First-principles data

With HSE06, we obtain for a sheet of TiAsCl (remark: doubtful) a valence band maximum below the vacuum level of 5.32 eV.
With r2SCAN, we obtain for the rhombohedral GeTe(112̄0) surface (6.2 Å thick layer) a valence band maximum below the vacuum level of 4.86 eV.
Calculations on a film with its surfaces parallel to the (110) planes of GaAgS₂ (~8 Å thick, indexed on the ordered crystal's axes, outermost S replaced by Te) with HSE06 yield a valence band maximum below the vacuum level of 6.16 eV.
Calculations on the TiSiO₄(100) surface [Cmmm] (6.2 Å thick layer) with PBEsol+U yield a valence band maximum below the vacuum level of 7.91 eV.
Calculations on the alpha-AlLiO₂(112̄0) surface (7.0 Å thick layer) with PBE0@PBE yield a valence band maximum below the vacuum level of 7.35 eV.
Calculations on a sheet of LiOH [P4/nmm] (2 layers) with HSE06+D4 yield a valence band maximum below the vacuum level of 6.14 eV.
With PBE, we obtain for the (100) surface of LaCuOTe [P4/nmm] (6.3 Å film) a valence band maximum below the vacuum level of 3.05 eV.
With r2SCAN, we obtain for the wurtzite InP(112̄0) surface [P6₃mc] (6.3 Å thick layer) a valence band maximum below the vacuum level of 5.70 eV. When InP (F-43m) is measured, the ionisation energy is 5.7 eV (photoemission threshold).